{"compound": "K2HgZnF6", "space_group": "Fm-3m", "method": "DFT (r2SCAN)", "average atomic basin volume of potassium from Bader analysis [Å^3]": 20.1, "average atomic basin volume of mercury from Bader analysis [Å^3]": 17.2, "average atomic basin volume of zinc from Bader analysis [Å^3]": 8.2, "average atomic basin volume of fluorine from Bader analysis [Å^3]": 15.1}
{"compound": "FeRhIr₄", "space_group": "Pmmm", "method": "DFT (r2SCAN)", "average atomic basin volume of iron from Bader analysis [Å^3]": 9.5, "average atomic basin volume of rhodium from Bader analysis [Å^3]": 13.0, "average atomic basin volume of iridium from Bader analysis [Å^3]": 15.1}
{"compound": "LaScMgGe₂", "space_group": "I4̄m2", "method": "DFT (r2SCAN)", "average atomic basin volume of lanthanum from Bader analysis [Å^3]": 24.9, "average atomic basin volume of scandium from Bader analysis [Å^3]": 13.2, "average atomic basin volume of magnesium from Bader analysis [Å^3]": 7.0, "average atomic basin volume of germanium from Bader analysis [Å^3]": 34.6}
{"compound": "Sc₆IrAl₅", "space_group": "Cmmm", "method": "DFT (r2SCAN)", "average atomic basin volume of scandium from Bader analysis [Å^3]": 11.8, "average atomic basin volume of iridium from Bader analysis [Å^3]": 31.4, "average atomic basin volume of aluminum from Bader analysis [Å^3]": 24.3}